Computed values

Q: What does r2SCAN-D4//ωB97X-D3(BJ) give for gaseous Ni(Me-amd)(SiH3) (Me-amd: N,N'-dimethylacetamidinate) (remark: the singlet is spin-contaminated, so the true gap may be twice this)?
A: The energy of the singlet relative to the triplet is 19.8 kJ/mol.

Task: estimate the PW6B95-D3(BJ)//ωB97X-D3(BJ) result for gaseous Ni(CH3N(CH3)NH)(tmeda)Cl (tmeda: tetramethylethylenediamine) (remark: a ground state's spin is unsure).
Answer: energy of the singlet relative to the triplet -1.8 kJ/mol

Q: What does PW6B95-D3(BJ)//ωB97X-D3(BJ) give for gaseous Ru(CH3)2Cl2?
A: The energy of the singlet relative to the triplet is 13.0 kJ/mol.

Task: estimate the ωB97M-V//ωB97X-D3(BJ) result for gaseous Mo(SiF2I)I3 (remark: the singlet is spin-contaminated, so the true gap may be twice this).
Answer: energy of the singlet relative to the triplet 53.6 kJ/mol